DFT results

compound; space group; system; theory; calculated energy band gap [eV]
(001) tetragonal CoRb₂F₄ surface; #139; 13.7 Å film; BLYP; 0.00